Simulation summary

r2SCAN with semicore states gives an O atom (bonded to 2 In and 2 Zn at 1.97 to 2.25 Å) in amorphous mixed oxide of indium, gallium and zinc in the atomic proportions 1:1:4 (quenched sample no. 6, free of defects) (remark: such values missed their lab check; a learned potential made the glass) a quadrupole coupling C_Q of ¹⁷O of -2.41 MHz.
r2SCAN+rVV10 gives the etch step (*O)2SiCl2 + HCl(g) → (*O)SiCl3 + *OH (HCl breaking the Si-O back bond) on hydroxylated α-quartz SiO2(0001) (9.7 geminal silanols/nm²) (in-plane cell area of 1.44 nm²) (remark: this method missed its lab check on barriers) an activation barrier (from the adsorbed state) of 1.67 eV, a transition-state energy (relative to the separated reactants) of 1.37 eV, a reverse barrier of 0.51 eV and an overall barrier (largest rise from any state to a later one) of 1.67 eV.
rev-vdW-DF2 with spin-orbit coupling gives polar α-In2Se3-type monolayer Ga2Se3 carrying a GaSe-type InTe monolayer on top (√3×√3 on 2×2 cells, rotated by 30°, the polar layer strained to fit, as the polar layer's dipole switches from away from GaSe-type InTe to toward it) (remark: not checked against measurements) a change in the mean electrostatic potential at GaSe-type InTe's atoms relative to the polar layer's of 0.964 V.
optB88-vdW//rev-vdW-DF2 predicts that ZrI* → Zr* + I* on Al-terminated D0₂₃-ZrAl3(110) (remark: the same calculation in rev-vdW-DF2 missed its lab check) has an activation barrier from the adsorbed reactant of 0.97 eV.
r2SCAN with a full core hole gives an O atom (neighbours Zn at 1.95 Å (which has 4 O), Zn at 1.99 Å (4 O), Zn at 2.08 Å (4 O), In at 2.27 Å (6 O)) in amorphous mixed oxide of indium, gallium and zinc in the atomic proportions 2:1:3 (defect-free, melt-quenched sample 1, broadened by 1 eV, energy scale aligned to the experimental peak of ZnO) (remark: such values missed their lab check; a learned potential made the glass) an onset of the O K-edge absorption (where the cross-section reaches 0.25 Mb) of 531.66 eV, a centroid of the O K-edge absorption (over 528 to 548 eV) of 538.40 eV, a peak energy of the O K-edge absorption (1st of 3 peaks) of 533.2 eV, a peak energy of the O K-edge absorption (2nd of 3 peaks) of 535.1 eV and a peak energy of the O K-edge absorption (3rd of 3 peaks) of 539.9 eV.
harmonic transition-state theory on RPBE//rev-vdW-DF2 gives the reaction Hf(MeCp)(CH3)* → Hf(MeCp)* + CH3* on Hf/N-terminated HfN(100) a log10 of the forward rate constant in s⁻¹ (200 °C) of 2.0, a log10 of the forward rate constant in s⁻¹ (300 °C) of 3.9, a log10 of the forward rate constant in s⁻¹ (400 °C) of 5.2 and a log10 of the backward rate constant in s⁻¹ (300 °C, per site at unit coverages) of 5.0.
r2SCAN predicts that a Zn atom (bonded to 5 O; 2.48 Å from the defect) at interstitial H (charge -1; as a hydroxyl; nearest metals In at 2.3 Å, Zn at 2.5 Å, In at 2.5 Å, In at 2.7 Å and Zn at 3.0 Å) in amorphous In-Ga-Zn oxide (In:Ga:Zn = 5:1:3) (remark: not checked against measurements; a learned potential made the glass; metals trap two of the electrons, and in HSE06 such forms are almost never as stable as charge +1; includes a lasting rearrangement of the glass; without the cell's charged background, about 0.2 eV higher per unit of positive charge; with the core hole its sign may differ) has an initial-state Zn 1s binding-energy shift (relative to its element's mean in the defect-free film) of 0.10 eV and an initial-state Zn 1s binding-energy shift (relative to the same atom without the defect) of 0.12 eV.
optB88-vdW//rev-vdW-DF2 predicts that SiI3OH(ads) → SiI3(ads) + OH(ads) on hexagonal MoSi2(10-11) (Si termination) (remark: the same calculation in rev-vdW-DF2 missed its lab check; the surface itself rearranges) has an activation barrier from the adsorbed reactant of 0.79 eV and an energy of the transition state relative to the gas-phase reactant of -0.14 eV.
r2SCAN predicts that Ir replacing Ni in trinickel silicide (Pm-3m, cubic) has a Bader charge of Ir of -1.14 e, a magnetic moment of Ir of 0.04 μB, a relaxation volume of 5.6 Å³, a shortest Ir-Si distance of 2.48 Å and a shortest Ir-Ni distance of 2.52 Å.
PBEsol on HSE06 geometries gives Ga on Al's site next to Hf on Al's site in wurtzite AlN (P63mc) (charge 0, spin 1/2, about C1 symmetry, nucleus: Al with 4 N at 1.90 to 1.92 Å, 2.98 Å from the atom with the most spin) (remark: the isotropic part lacks core polarization) an isotropic ²⁷Al hyperfine coupling a of 20.2 MHz and an axial ²⁷Al hyperfine coupling b (A∥ = a + 2b) of 6.91 MHz.
PBEsol on r2SCAN geometries predicts that Sb migration by the vacancy mechanism in ZrSi2 (Cmcm) (on Si's site, paired with a vacancy of Si, axes c < a < b) (remark: the same calculation in r2SCAN missed its lab check) has an activation energy of diffusion at a fixed vacancy concentration of 0.70 eV.
HSE06 predicts that interstitial H near the Si(001)/SiO2 interface (depth 0.5 Å in Si (interface 1), bonded to 2 Si in charge state +1 and to 1 Si in charge state -1) (remark: one site in one model) has a net spin moment (charge state 0) of 1 μB, a length of the H atom's shortest bond, to Si (charge state 0) of 1.486 Å, an intrinsic atomic orbital (IAO) charge of the H atom (charge state 0) of -0.08 e and a largest Hirshfeld spin of one atom, on Si (charge state 0) of 0.48 μB.
transition-state theory with Eckart tunneling on r2SCAN-D4//ωB97X-D3(BJ) predicts that the gas-phase reaction RuCp2 + Si(OCH3)(OSiH3)3 → Ru(CH3O)Cp + Si(OSiH3)3(cyclo[CHCHCHCHCH]) (second reactant: a molecular model of a methoxy group; surface modeled: silica) (remark: not checked against measurements; another of the model's groups binds in the highest saddle, which may lie too low; a lower saddle may exist) has a log10 of the rate constant in cm³ molecule⁻¹ s⁻¹ (100 °C, high-pressure limit) of -58.5, a log10 of the rate constant in cm³ molecule⁻¹ s⁻¹ (200 °C, high-pressure limit) of -49.8, a log10 of the rate constant in cm³ molecule⁻¹ s⁻¹ (300 °C, high-pressure limit) of -44.0 and a log10 of the rate constant in cm³ molecule⁻¹ s⁻¹ (400 °C, high-pressure limit) of -39.8.
r2SCAN predicts that a Ga atom (bonded to 4 O; 3.36 Å from the defect) at interstitial H (charge -1; as a hydroxyl; nearest metals In at 2.6 Å, In at 2.6 Å, Ga at 2.7 Å, In at 2.7 Å and Ga at 3.0 Å) in amorphous In-Ga-Zn oxide (In:Ga:Zn = 3:2:1) (remark: not checked against measurements; a learned potential made the glass; it may ionize in a larger cell; metals trap two of the electrons, and in HSE06 such forms are almost never as stable as charge +1; without the cell's charged background, about 0.2 eV higher per unit of positive charge; with the core hole its sign may differ) has an initial-state Ga 1s binding-energy shift (relative to its element's mean in the defect-free film) of -0.03 eV and an initial-state Ga 1s binding-energy shift (relative to the same atom without the defect) of 0.06 eV.
rev-vdW-DF2 predicts that gaseous Ga2(C6H15OSi)4H2 (C6H15OSi has SMILES CC(C)(C)[Si](C)(C)[O-]) (from the crystal with space group Pbcn, 4 formula units per primitive cell, hypothetical packing copied from the Al analogue) has a dipole moment of 1.63 D and a mean Ga-O bond length of 1.896 Å.
r2SCAN predicts that Ru_Si at the CoSi2(111) (Si-terminated)/TaN(0001) (WC-type, N-terminated) coincidence interface (minimum-energy site, areal solute density 1/0.86 nm⁻², commensurate 7:12 surface cells, θ = 10.9°, ε(TaN) = -2.2%, -2.2%) (remark: an idealized interface, with no sites tried inside the TaN; a lower structure may exist; the clean interface may be only metastable) has a shortest Ru-Si distance from the solute of 2.42 Å, a shortest Ru-N distance from the solute of 2.48 Å, a shortest Ru-Co distance from the solute of 2.52 Å, a Bader charge of the Ru solute of -0.45 e, a Hirshfeld magnetic moment of the Ru solute of 0.00 μB and a Voronoi volume of the Ru solute of 13.2 Å³.